Relaxed structures from a DFT study of the etch step (*Si)(*SiH)2SiCl + HF(g) → (*Si)(*SiH)SiClF + *SiH2 (HF breaking the Si-Si chain bond) on Si(110), with one H on each top Si atom

They can include metastable forms, forms that only their symmetry keeps from distorting, and reference structures, such as a clean host or a free molecule. Many lattices were held, and may come from another functional. Learned potentials proposed many of the starting structures, and made any amorphous part.

A slab (1 Cl, 1 F, 24 H and 60 Si atoms), relaxed in r2SCAN+rVV10 with the first 24 atoms held:
86
Lattice="11.531 0 0 0 10.8715 0 0 0 25" pbc="T T F"
H 0 0.874 6
H 3.844 0.874 6
H 7.687 0.874 6
H 1.922 3.203 6
H 5.766 3.203 6
H 9.609 3.203 6
H 0 6.309 6
H 3.844 6.309 6
H 7.687 6.309 6
H 1.922 8.639 6
H 5.766 8.639 6
H 9.609 8.639 6
Si 0 0 7.214
Si 3.844 0 7.214
Si 7.687 0 7.214
Si 1.922 4.077 7.214
Si 5.766 4.077 7.214
Si 9.609 4.077 7.214
Si 0 5.436 7.214
Si 3.844 5.436 7.214
Si 7.687 5.436 7.214
Si 1.922 9.513 7.214
Si 5.766 9.513 7.214
Si 9.609 9.513 7.214
Si 0 1.362 9.124
Si 3.844 1.359 9.128
Si 7.687 1.359 9.128
Si 1.923 2.717 9.126
Si 5.765 2.716 9.128
Si 9.608 2.717 9.126
Si 0 6.794 9.126
Si 3.845 6.796 9.125
Si 7.687 6.796 9.125
Si 1.922 8.153 9.126
Si 5.766 8.155 9.128
Si 9.61 8.153 9.126
Si 0.001 0.006 11.042
Si 3.845 0.003 11.048
Si 7.688 0.004 11.049
Si 1.923 4.072 11.046
Si 5.765 4.077 11.048
Si 9.608 4.072 11.045
Si 0 5.427 11.04
Si 3.842 5.434 11.04
Si 7.688 5.433 11.039
Si 1.92 9.518 11.039
Si 5.766 9.518 11.044
Si 9.612 9.518 11.039
Si 3.842 6.81 12.942
Si 7.689 6.809 12.942
Si 1.912 8.152 12.949
Si 9.618 8.152 12.948
Si 0 1.357 12.967
Si 3.839 1.351 12.98
Si 7.693 1.352 12.979
Si 1.922 2.716 12.968
Si 5.766 2.706 12.969
Si 9.61 2.717 12.967
Si 0 6.784 12.954
Si 5.766 8.164 12.962
Si 5.765 4.162 14.817
Si 1.923 4.088 14.874
Si 9.607 4.087 14.874
Si -0.001 5.428 14.872
Si 3.822 5.462 14.86
Si 7.709 5.462 14.86
Si 1.915 9.502 14.864
Si 5.766 9.513 14.886
Si 9.616 9.501 14.863
Si 3.833 10.841 14.882
Si 7.699 10.841 14.882
Si 0 10.851 14.87
H -0.001 0.848 16.086
H 3.793 0.826 16.101
H 7.739 0.826 16.101
H 1.938 3.224 16.092
H 9.593 3.222 16.091
H -0.001 6.308 16.08
H 3.847 6.323 16.078
H 7.683 6.323 16.078
H 1.908 8.622 16.071
H 5.767 8.624 16.087
H 9.623 8.622 16.071
Cl 5.766 3.026 16.607
H 5.759 4.862 17.835
F 5.756 5.749 18.122

A slab (1 Cl, 1 F, 24 H and 60 Si atoms), relaxed in r2SCAN+rVV10 with the first 24 atoms held:
86
Lattice="11.531 0 0 0 10.8715 0 0 0 25" pbc="T T F"
H 0 0.874 6
H 3.844 0.874 6
H 7.687 0.874 6
H 1.922 3.203 6
H 5.766 3.203 6
H 9.609 3.203 6
H 0 6.309 6
H 3.844 6.309 6
H 7.687 6.309 6
H 1.922 8.639 6
H 5.766 8.639 6
H 9.609 8.639 6
Si 0 0 7.214
Si 3.844 0 7.214
Si 7.687 0 7.214
Si 1.922 4.077 7.214
Si 5.766 4.077 7.214
Si 9.609 4.077 7.214
Si 0 5.436 7.214
Si 3.844 5.436 7.214
Si 7.687 5.436 7.214
Si 1.922 9.513 7.214
Si 5.766 9.513 7.214
Si 9.609 9.513 7.214
Si 0 1.362 9.124
Si 3.844 1.359 9.128
Si 7.687 1.359 9.128
Si 1.923 2.717 9.126
Si 5.765 2.716 9.128
Si 9.608 2.716 9.126
Si 0.001 6.795 9.126
Si 3.845 6.795 9.125
Si 7.687 6.796 9.124
Si 1.923 8.154 9.126
Si 5.766 8.155 9.128
Si 9.61 8.153 9.126
Si 0.002 0.005 11.041
Si 1.924 4.071 11.047
Si 5.764 4.076 11.048
Si 9.609 4.072 11.044
Si 0.001 5.427 11.039
Si 3.843 5.434 11.04
Si 7.687 5.432 11.038
Si 1.922 9.517 11.04
Si 5.766 9.518 11.044
Si 9.612 9.519 11.038
Si 3.845 0.004 11.05
Si 7.687 0.005 11.05
Si 3.842 6.805 12.945
Si 7.689 6.815 12.936
Si 1.915 8.151 12.95
Si 9.622 8.152 12.947
Si 0.003 1.354 12.967
Si 3.842 1.352 12.982
Si 7.689 1.353 12.981
Si 1.923 2.716 12.97
Si 5.765 2.713 12.973
Si 9.611 2.712 12.963
Si 0.002 6.783 12.953
Si 5.762 8.165 12.963
Si 5.753 4.139 14.848
Si 7.706 5.433 14.829
Si 1.925 4.086 14.877
Si 9.617 4.079 14.872
Si 0.003 5.428 14.872
Si 3.823 5.461 14.866
Si 1.918 9.5 14.865
Si 5.767 9.516 14.886
Si 9.617 9.502 14.861
Si 0.003 10.849 14.871
Si 3.834 10.844 14.886
Si 7.699 10.843 14.884
H 7.728 6.313 16.05
H -0.001 0.847 16.086
H 3.793 0.827 16.106
H 7.743 0.823 16.106
H 1.938 3.226 16.098
H 9.592 3.218 16.091
H 3.836 6.33 16.078
H 11.526 6.306 16.08
H 1.912 8.62 16.072
H 5.766 8.625 16.086
H 9.622 8.62 16.068
Cl 5.778 3.019 16.605
H 6.52 6.324 17.296
F 5.846 6.478 17.915

A slab (1 Cl, 1 F, 24 H and 60 Si atoms), relaxed in r2SCAN+rVV10 with the first 24 atoms held:
86
Lattice="11.531 0 0 0 10.8715 0 0 0 25" pbc="T T F"
H 0 0.874 6
H 3.844 0.874 6
H 7.687 0.874 6
H 1.922 3.203 6
H 5.766 3.203 6
H 9.609 3.203 6
H 0 6.309 6
H 3.844 6.309 6
H 7.687 6.309 6
H 1.922 8.639 6
H 5.766 8.639 6
H 9.609 8.639 6
Si 0 0 7.214
Si 3.844 0 7.214
Si 7.687 0 7.214
Si 1.922 4.077 7.214
Si 5.766 4.077 7.214
Si 9.609 4.077 7.214
Si 0 5.436 7.214
Si 3.844 5.436 7.214
Si 7.687 5.436 7.214
Si 1.922 9.513 7.214
Si 5.766 9.513 7.214
Si 9.609 9.513 7.214
Si 0 1.362 9.124
Si 3.844 1.359 9.127
Si 7.688 1.359 9.128
Si 1.923 2.717 9.126
Si 5.766 2.716 9.127
Si 9.608 2.717 9.126
Si 0.001 6.794 9.126
Si 3.845 6.795 9.125
Si 7.687 6.796 9.125
Si 1.922 8.154 9.126
Si 5.766 8.155 9.128
Si 9.61 8.153 9.126
Si 0.001 0.006 11.042
Si 3.845 0.003 11.048
Si 7.689 0.004 11.049
Si 1.924 4.072 11.046
Si 5.766 4.077 11.047
Si 9.609 4.072 11.045
Si 0.001 5.427 11.039
Si 3.843 5.434 11.041
Si 7.689 5.433 11.039
Si 1.921 9.518 11.04
Si 5.767 9.518 11.044
Si 9.613 9.518 11.039
Si 3.842 6.809 12.944
Si 7.69 6.808 12.941
Si 1.913 8.152 12.949
Si 9.62 8.152 12.948
Si 0.001 1.358 12.967
Si 3.841 1.351 12.98
Si 7.694 1.351 12.98
Si 1.924 2.717 12.969
Si 5.767 2.706 12.967
Si 9.61 2.717 12.968
Si 0.001 6.785 12.954
Si 5.767 8.163 12.962
Si 5.767 4.16 14.817
Si 1.924 4.088 14.875
Si 9.609 4.088 14.875
Si 0 5.429 14.872
Si 3.824 5.461 14.863
Si 7.709 5.462 14.861
Si 1.916 9.502 14.864
Si 5.768 9.511 14.887
Si 9.618 9.501 14.863
Si 3.836 10.84 14.883
Si 7.699 10.84 14.883
Si 0.001 10.852 14.869
H 0 0.848 16.085
H 3.795 0.826 16.102
H 7.738 0.825 16.103
H 1.936 3.223 16.093
H 9.596 3.221 16.091
H 0 6.309 16.079
H 3.852 6.322 16.081
H 7.68 6.324 16.078
H 1.91 8.622 16.072
H 5.769 8.621 16.086
H 9.626 8.623 16.072
Cl 5.771 3.01 16.599
H 5.806 4.828 17.818
F 5.815 5.708 18.13

A slab (1 Cl, 1 F, 24 H and 60 Si atoms), relaxed in r2SCAN+rVV10 with the first 24 atoms held:
86
Lattice="11.531 0 0 0 10.8715 0 0 0 25" pbc="T T F"
H 0 0.874 6
H 3.844 0.874 6
H 7.687 0.874 6
H 1.922 3.203 6
H 5.766 3.203 6
H 9.609 3.203 6
H 0 6.309 6
H 3.844 6.309 6
H 7.687 6.309 6
H 1.922 8.639 6
H 5.766 8.639 6
H 9.609 8.639 6
Si 0 0 7.214
Si 3.844 0 7.214
Si 7.687 0 7.214
Si 1.922 4.077 7.214
Si 5.766 4.077 7.214
Si 9.609 4.077 7.214
Si 0 5.436 7.214
Si 3.844 5.436 7.214
Si 7.687 5.436 7.214
Si 1.922 9.513 7.214
Si 5.766 9.513 7.214
Si 9.609 9.513 7.214
Si 0.019 1.377 9.11
Si 3.85 1.367 9.13
Si 7.676 1.367 9.124
Si 1.934 2.726 9.122
Si 9.608 2.705 9.116
Si 3.848 6.781 9.14
Si 7.675 6.787 9.12
Si 11.527 6.792 9.118
Si 1.923 8.141 9.118
Si 5.759 8.154 9.125
Si 9.603 8.152 9.123
Si 5.767 2.737 9.171
Si 0.028 0.032 11.023
Si 3.828 0.005 11.044
Si 7.67 0.024 11.048
Si 9.6 4.054 11.031
Si 7.69 5.423 11.032
Si 11.521 5.404 11.012
Si 1.926 9.503 11.025
Si 5.751 9.53 11.031
Si 9.629 9.592 10.981
Si 1.925 4.059 11.056
Si 3.85 5.412 11.064
Si 5.759 4.05 11.162
Si 7.792 6.951 12.799
Si 11.522 6.802 12.878
Si 1.935 8.086 12.898
Si 5.787 8.153 12.923
Si 9.689 8.266 12.876
Si 3.787 1.284 13.02
Si 7.664 1.343 13.006
Si 11.516 1.357 12.968
Si 1.906 2.714 12.992
Si 9.585 2.712 12.964
Si 3.887 6.756 12.983
Si 5.701 2.642 13.123
H 6.549 4.962 14.232
Si 7.828 5.637 14.674
Si 9.606 4.14 14.825
Si 11.504 5.493 14.802
Si 1.853 9.383 14.814
Si 1.859 4.131 14.87
Si 3.816 5.44 14.95
Si 5.771 9.454 14.86
Si 9.615 9.518 14.859
Si 3.776 10.67 14.859
Si 0.013 10.835 14.861
Si 7.674 10.825 14.896
Si 5.437 3.749 15.247
H 7.534 6.371 15.932
H 11.492 6.371 16.011
H 1.81 8.506 16.023
H 5.793 8.55 16.049
H 9.634 8.571 16.015
H 0.082 0.818 16.085
H 7.665 0.824 16.111
H 1.7 3.293 16.089
H 9.547 3.351 16.087
H 3.763 6.336 16.143
H 3.665 0.487 16.16
F 6.792 3.783 16.152
Cl 4.412 2.705 16.748

A slab (1 Cl, 1 F, 24 H and 60 Si atoms), relaxed in r2SCAN+rVV10 with the first 24 atoms held:
86
Lattice="11.531 0 0 0 10.8715 0 0 0 25" pbc="T T F"
H 0 0.874 6
H 3.844 0.874 6
H 7.687 0.874 6
H 1.922 3.203 6
H 5.766 3.203 6
H 9.609 3.203 6
H 0 6.31 6
H 3.844 6.31 6
H 7.687 6.31 6
H 1.922 8.639 6
H 5.766 8.639 6
H 9.609 8.639 6
Si 0 0 7.214
Si 3.844 0 7.214
Si 7.687 0 7.214
Si 1.922 4.077 7.214
Si 5.766 4.077 7.214
Si 9.609 4.077 7.214
Si 0 5.436 7.214
Si 3.844 5.436 7.214
Si 7.687 5.436 7.214
Si 1.922 9.513 7.214
Si 5.766 9.513 7.214
Si 9.609 9.513 7.214
Si 0.007 1.372 9.117
Si 3.848 1.363 9.121
Si 7.688 1.363 9.125
Si 1.929 2.723 9.12
Si 5.771 2.724 9.143
Si 9.607 2.718 9.129
Si 3.848 6.8 9.125
Si 7.682 6.78 9.149
Si 11.519 6.789 9.119
Si 1.909 8.138 9.111
Si 5.774 8.152 9.125
Si 9.603 8.154 9.131
Si 0.014 0.032 11.039
Si 7.699 0.018 11.048
Si 1.927 4.088 11.03
Si 3.849 5.438 11.041
Si 11.518 5.425 11.03
Si 1.91 9.494 11.016
Si 5.784 9.518 11.034
Si 9.632 9.548 11.026
Si 3.831 10.823 10.996
Si 5.749 4.065 11.092
Si 9.6 4.071 11.052
Si 7.685 5.427 11.093
Si 3.761 1.246 12.928
Si 11.516 1.422 12.946
Si 5.662 2.588 12.949
Si 1.935 2.725 12.935
Si -0.001 6.796 12.927
Si 1.926 8.108 12.91
Si 9.645 8.22 12.95
Si 7.672 1.368 12.981
Si 9.575 2.773 13.008
Si 3.893 6.799 12.953
Si 7.735 6.846 12.977
Si 5.8 8.171 12.954
Si 0.041 0.048 14.827
Si 2.019 4.103 14.829
Si 0.122 5.444 14.831
Si 1.86 9.44 14.81
Si 3.78 10.735 14.837
Si 7.676 0.011 14.888
Si 9.707 4.167 14.915
Si 3.953 5.455 14.882
Si 5.773 9.508 14.875
Si 9.645 9.618 14.859
Si 5.461 3.67 15.023
Si 8.233 5.984 15.106
F 7.02 3.675 15.445
H 9.101 7.042 15.677
H 1.938 3.25 16.047
H 7.062 5.953 16.019
H 0.156 6.323 16.039
H 1.806 8.58 16.031
H 3.643 0.665 16.073
H 0.11 0.887 16.061
H 7.662 0.889 16.095
H 9.705 3.307 16.133
H 3.929 6.278 16.126
H 5.789 8.614 16.073
H 9.738 8.852 16.131
Cl 4.776 2.776 16.759
